{"compound": "Sr2GaNbO6", "space_group": "I4/m", "method": "rMGGAC", "remark": "doubtful", "hole effective mass (harmonic mean over directions) [m_e]": 1.424}
{"compound": "AlRhF6", "space_group": "R-3", "method": "r2SCAN+D3(BJ)-ATM", "remark": "doubtful", "hole effective mass (harmonic mean over directions) [m_e]": 6.426}
{"compound": "Cs2AuH5", "space_group": "I4mm", "method": "PBEsol+D3", "hole effective mass (harmonic mean over directions) [m_e]": 1.153}
{"compound": "LiTiRuSb", "space_group": "F-43m", "method": "LDA", "hole effective mass (harmonic mean over directions) [m_e]": 0.788}
{"compound": "Cd8S6TeSe", "space_group": "Pm", "method": "vdW-DF3-opt1", "hole effective mass (harmonic mean over directions) [m_e]": 0.265}
{"compound": "Mg2PbSnS4", "space_group": "P2/m", "method": "WC", "hole effective mass (harmonic mean over directions) [m_e]": 0.321}
{"compound": "Al2Si2O7", "space_group": "C2/m", "method": "PBEsol", "hole effective mass (harmonic mean over directions) [m_e]": 1.970, "G_VRH [GPa]": 79.70, "Young's modulus E in the Hill approximation [GPa]": 211.0, "Γ-point frequency of the computational cell's topmost phonon branch [cm^-1]": 1216, "Poisson's ratio (Hill)": 0.324, "polycrystalline longitudinal elastic wave velocity vl [km s⁻¹]": 9.449}
{"compound": "Cs2Cd2SSe2", "space_group": "C2/m", "method": "optB86b-vdW", "remark": "doubtful", "hole effective mass (harmonic mean over directions) [m_e]": 0.694}
{"compound": "Cd2Mg2SeTe3", "space_group": "R3m", "method": "TASK", "hole effective mass (harmonic mean over directions) [m_e]": 0.403}
{"compound": "MgCdZn3Te5", "space_group": "R3m", "method": "PBEsol", "hole effective mass (harmonic mean over directions) [m_e]": 0.238, "G_VRH [GPa]": 17.68, "Young's modulus E in the Hill approximation [GPa]": 46.85, "single-crystal elastic constant C11 [GPa]": 71.85, "single-crystal elastic constant C12 [GPa]": 31.05}
{"compound": "ScInAl2N4", "space_group": "P-4m2", "method": "TASK", "hole effective mass (harmonic mean over directions) [m_e]": 1.008}
{"compound": "MgGa2GeN4", "space_group": "Pm", "method": "mBEEF", "hole effective mass (harmonic mean over directions) [m_e]": 0.791}
{"compound": "Ti2Ir2BiSb", "space_group": "P-4m2", "method": "r2SCAN", "hole effective mass (harmonic mean over directions) [m_e]": 0.474}
{"compound": "Sc2MnNbO7", "space_group": "Cm", "method": "PBEsol", "remark": "doubtful", "hole effective mass (harmonic mean over directions) [m_e]": 4.166}
{"compound": "MgPbP2O8", "space_group": "C2/m", "method": "MGGAC", "remark": "doubtful", "hole effective mass (harmonic mean over directions) [m_e]": 2.112}
{"compound": "SnSi3O8", "space_group": "Pmmm", "method": "TASK", "hole effective mass (harmonic mean over directions) [m_e]": 1.396}
{"compound": "In2Ga2PSbAs2", "space_group": "Pm", "method": "r2SCAN", "remark": "doubtful: the gap is so narrow that the bands may be inverted", "hole effective mass (harmonic mean over directions) [m_e]": 0.058}
{"compound": "InAl5As6", "space_group": "C222", "method": "r2SCAN", "hole effective mass (harmonic mean over directions) [m_e]": 0.249}
{"compound": "Ba2BiI", "space_group": "R-3m", "method": "r2SCAN", "remark": "doubtful", "hole effective mass (harmonic mean over directions) [m_e]": 0.621}
{"compound": "Na2BeS2", "space_group": "Ibam", "method": "r2SCAN", "hole effective mass (harmonic mean over directions) [m_e]": 2.184}
{"compound": "MgPb2Zn2S5", "space_group": "R3m", "method": "PBEsol", "hole effective mass (harmonic mean over directions) [m_e]": 0.348}
{"compound": "SrLa2Se4", "space_group": "Fd-3m", "method": "r2SCAN+D3(BJ)", "hole effective mass (harmonic mean over directions) [m_e]": 1.070}
{"compound": "Ca2YAgSe4", "space_group": "P2/m", "method": "PBEsol", "hole effective mass (harmonic mean over directions) [m_e]": 0.492, "G_VRH [GPa]": 28.55, "Young's modulus E in the Hill approximation [GPa]": 73.99, "Poisson's ratio (Hill)": 0.296, "polycrystalline longitudinal elastic wave velocity vl [km s⁻¹]": 4.396, "transverse wave speed cT in a polycrystalline solid [km s⁻¹]": 2.367}
{"compound": "Sr3Sc4O9", "space_group": "R-3m", "method": "TM", "hole effective mass (harmonic mean over directions) [m_e]": 1.285}